Calculated properties

Compound, Space group, System, Functional, Result
orthorhombic LuVPO, "Pmma, orthorhombic", on the lattice of LuVAsO, r2SCAN meta-GGA, maximum local spin moment 2.098 μB
monoclinic C3H9ClGe, "P21/m, monoclinic", at 4 GPa, rVV10, mh* (harmonic average over directions) 1.350 m_0